formula & symmetry & system & functional & near-Fermi-level density of states (DOS, window half-width ≈ 0.2 eV) [states/eV per atom] & avg. Fermi velocity vF [10⁵ m/s] & energy difference ΔE with respect to the unstrained lattice [meV atom⁻¹] & shear component of the stress tensor [GPa] \\
\hline
TiMo & Cmmm & +3.38% shear strain between [100] and [010] & r2SCAN & 1.114 & 4.587 & 2.897 & 1.715 \\